DFT results

*CH<sub>3</sub>CH<sub>2</sub>OH → *CH<sub>2</sub>CH<sub>2</sub>OH + *H on CH<sub>3</sub>*-precovered Ru(0001), 5.9 CH<sub>3</sub>* nm⁻², 1.02 nm² of surface per periodic cell; r2SCAN+rVV10//rev-vdW-DF2 (remark: the same calculation in rev-vdW-DF2 missed its lab check on clean surfaces' barriers; it binds differently on the clean surface); transition-state destabilisation relative to the clean surface, both energies referenced to the gas (positive = less stable): 0.62 eV
step MoO<sub>2</sub>Cl<sub>2</sub>* + Si* → MoO<sub>2</sub>Cl* + SiCl* on Mo(321) with a preadsorbed Si coverage of 5.4 nm⁻², 1.11 nm² of surface per periodic cell; rev-vdW-DF2 (remark: this method missed its lab check on clean surfaces' barriers; the barrier may be too low, as DFT didn't follow the whole path); transition-state destabilisation relative to the clean surface, both energies referenced to the gas (positive = less stable): 3.13 eV
the reaction HCHO* → CH2* + O* on Ir(111) precovered with 1.9 hfac per nm², 1.61 nm² cell, hfac: hexafluoroacetylacetonate; rev-vdW-DF2 (remark: this method missed its lab check on clean surfaces' barriers; the clean surface's cell may differ in width); transition-state destabilisation relative to the clean surface, both energies referenced to the gas (positive = less stable): 0.27 eV